According to PBEsol, monolayer MoS2 with an adsorbed Mo_5 cluster (most stable structure located, not reacted with the substrate) (remark: the same calculation in r2SCAN+rVV10 missed its lab check; rests on an intact structure that is metastable against reacting with the surface) has a −E_form per atom of the adsorbed cluster, relative to isolated adatoms (positive = stable) of 2.43 eV, an E_detach (one atom to an isolated adatom) of 3.30 eV, an excess energy per atom relative to the bulk metal of 2.71 eV, an E_bind per atom, free-atom reference (positive = stable) of 4.41 eV and a dissociation energy into adsorbed 3-atom and 2-atom clusters of 4.63 eV.